crystal; theory; activation barrier from the adsorbed reactant [eV]
NO_ads → N_ads + O_ads on the (0001) surface of ruthenium; RPBE//rev-vdW-DF2; 1.10